Calculated properties

optB88-vdW gives the Ir_{Si} defect (site 2 of 2) in orthorhombic FeSi2 (iron disilicide) in Cmce, orthorhombic (1 in 16) a total spin magnetic moment of the cell of 0.980 μ_B and a largest local magnetic moment (spin contribution) of 0.457 μ_B.

GGA-PBEsol predicts that the neutral Ag_{S} defect in cubic NaAg3HfS4 in P-43m, cubic (36-atom cell) has a total spin magnetic moment of the cell of 1 μ_B and a largest local magnetic moment (spin contribution) of 0.124 μ_B.

mBEEF gives tetragonal Cs2PdH4 in P4_2/mnm, tetragonal an effective mass of electrons of 1.13 m_0.

N12 predicts that Cu2SiSe3 in Cmc21 (remark: doubtful: it includes the strain energy of another functional's geometry) has a ΔE_f of -0.25 eV/atom.

SG4 gives a (100)-oriented surface of monoclinic Ca2Ni2Ga3 in C2/m, monoclinic (4.5 Å film) (remark: doubtful: it includes the strain energy of another functional's geometry) a γ_surf of 1.04 J m-2.

GGA-PBEsol predicts that a (100)-oriented surface of orthorhombic Ti3C in Immm, orthorhombic (9.1 Å film) has a mean density of states in a window of roughly ±0.2 eV centred on E_F of 0.904 states/eV per atom.

AM05 predicts that the Mg_{Al} defect (next to 9 Al and 3 Mn) in gamma2-Mn5Al8 (1 in 16) has a mean density of states in a window of roughly ±0.4 eV centred on E_F of 0.750 states/eV per atom, an electron spin polarization in an energy window around E_F of -12.07 %, a total spin magnetic moment of the cell of 23.75 μ_B and a largest local magnetic moment (spin contribution) of 2.737 μ_B.

HSE predicts that the Se_{Hg} defect in orthorhombic mercury oxide (1 in 16) has a computed width of the largest electronic gap close to E_F of 1.066 eV and a computed gap between the highest occupied and lowest unoccupied levels of 1.016 eV. Measurements on undoped HgO (Pnma) find a band gap of 2.2 eV.

GGA-PBEsol predicts that the neutral Ti_{Rh} defect in tetragonal Ti2Fe2IrRhAl2 in P-4m2, tetragonal (32-atom cell) has a total spin magnetic moment of the cell of 1 μ_B and a largest local magnetic moment (spin contribution) of 0.430 μ_B.

HSE03 predicts that the Sn_{Ir} defect in tetragonal YIrAsO in P4/nmm, tetragonal (1 in 8) has a mean density of states in a window of roughly ±0.4 eV centred on E_F of 0.203 states/eV per atom.

EV93 gives a (11-20)-oriented surface of trigonal HgSbP in P3m1, trigonal (3.8 Å film) an electron affinity (EA) of 3.56 eV.

GGA-PBEsol gives trigonal InGeO3 in P-31m, trigonal a reciprocal of the direction-averaged inverse hole effective mass of 0.805 m_0, a Hill shear modulus of 43.41 GPa, a VRH Young's modulus of 114.8 GPa, a c11 of 206.6 GPa and a c12 of 84.20 GPa.